Computed values

Crystal, Space group, Functional, Remark, Mean distance from the Ga site to its 4 nearest neighbours [Å]
copper zinc gallium sulfide Cu2ZnGa2S5, "Cm, #8", DFT-PBEsol, doubtful, 2.300
ordered In0.6Ga0.4As0.4Sb0.6, "Cm, #8", DFT (r2SCAN), -, 2.615